DFT results

Compound, Space group, Theory, Result
Hf2ON2, "P1, #1", r²SCAN, occupation n_5d per Hf atom 1.9; occupied Hf 5d band centre relative to the VBM -3.52 eV; occupation n_2p per O atom 4.9; occupied O 2p band centre relative to the VBM -4.44 eV; occupation n_2p per N atom 4.2; occupied N 2p band centre relative to the VBM -2.34 eV
CaMnGe2O7, "C2, #5", r2SCAN+U, bulk modulus K 129 GPa
Y3VPd12, "P4/mmm, #123", r²SCAN, bulk modulus K 145 GPa
Y3Mg4Au4, Immm, r²SCAN, "free-carrier plasma frequency 3.98 eV; vF,rms 4.47 ×10⁵ m/s; product of resistivity and mean free path 15.4 ×10⁻¹⁶ Ω m²; lowest free-carrier plasma energy 3.54 eV; maximum plasma energy ħω_p 4.43 eV; ρλ along the most favorable axis 11.0 ×10⁻¹⁶ Ω m²"